Simulation summary

* interstitial F in amorphous In-Ga-Zn oxide (In:Ga:Zn = 1:1:4), mean over sites, Fermi level at the conduction band minimum, against ½F2: HSE (remark: a learned potential made the glass; not checked against measurements) energy required to form the defect in charge state -1 -3.10 eV
* rutile tin dioxide, V_{Sn}, defect charge -3, electron spin 1/2, point symmetry ~C1: HSE spin population summed over all O atoms 1.01 electrons, spin population summed over all Sn atoms -0.01 electrons
* gas-phase dissociative electron attachment e⁻ + MoCp2Cl → MoCp2⁻ + Cl: B2GP-PLYP-D3(BJ)//ωB97X-D3(BJ) (remark: not checked against measurements) 0 K thermochemical limit for the reaction 2.87 eV
* TiN (100), bare, inhibitor layer of trimethoxy(propyl)silane (bound by Si(nPr)(OMe)3 → SiC5H13O2* + CH3O*), slab cell with a surface area of 1.78 nm²: RPBE//r2SCAN+rVV10 (remark: r2SCAN+rVV10 missed its lab check on layers' densities and losses; its electronic state is in doubt) maximum coverage before sites run out or added molecules gain over 0.5 eV less than the first 1.1 molecules per nm²